Cu₂Mn₃Sn(PO₄)₆ (space group P1, no. 1) | DFT-HSE06 | sizes of the largest moments within atomic spheres (Mn) 3.29 μB | sizes of the largest moments within atomic spheres (Cu) 0.81 μB
ScMgCu10 (space group Pmmm) | DFT-r2SCAN | formation energy -0.07 eV per atom
K₂ScCrS₄ (space group P2/m, no. 10) | DFT-r2SCAN | volume 21.7 Å³ per atom
LaPd₂Al₄Si (space group P4/nmm, no. 129) | DFT-r2SCAN | states at the Fermi level per eV per atom of its element (La 5d) 0.67 | states at the Fermi level per eV per atom of its element (La 4f) 0.096 | states at the Fermi level per eV per atom of its element (Pd 4d) 0.14 | states at the Fermi level per eV per atom of its element (Al 3p) 0.34 | states at the Fermi level per eV per atom of its element (Si 3p) 0.26
CoSnTeO₆ (space group P3̄1c, no. 163) | r2SCAN+U | hole mass (in the ab plane) 5.7 m_e | hole mass (along c) 14 m_e
Sc₂Mn₂Ni₁₅ (space group R3̄m, no. 166) | DFT-r2SCAN | plasma frequency 3.29 eV | rms Fermi velocity 2.39 ×10⁵ m/s | resistivity times mean free path 14.1 ×10⁻¹⁶ Ω m² | lowest plasma frequency 3.11 eV | highest plasma frequency 3.63 eV | resistivity times mean free path along best axis 11.5 ×10⁻¹⁶ Ω m²
Rb₂MoCl₂F₄ (space group C2/m, no. 12) | DFT-HSE06 | sizes of the largest moments within atomic spheres (Mo) 1.06 μB
SrPdPtSn (space group R3m, no. 160) | DFT-r2SCAN | mean Bader basin volume (Sr) 20.0 Å³ | mean Bader basin volume (Pd) 24.1 Å³ | mean Bader basin volume (Pt) 28.0 Å³ | mean Bader basin volume (Sn) 23.9 Å³
RbPaF6 (space group Cmme) | DFT-HSE06 | computed band gap 6.38 eV
SrMgAg₄In₂ (space group R3̄m, no. 166) | DFT-r2SCAN | electrons per atom (filled shells, Ag 4d) 9.8 | band centre from the Fermi level (filled shells, Ag 4d) -5.24 eV | electrons per atom (filled shells, In 5s) 1.5 | band centre from the Fermi level (filled shells, In 5s) -5.70 eV | electrons per atom (filled shells, In 5p) 3.0 | band centre from the Fermi level (filled shells, In 5p) -2.44 eV
Mg(BF₄)₃ (space group P6₃/m, no. 176) | r2SCAN+rVV10 | formation energy -2.97 eV per atom
Ti₂Co₂Au (space group P4/mbm, no. 127) | DFT-r2SCAN | sizes of spin moments (with spin-orbit coupling, Co) 0.71 μB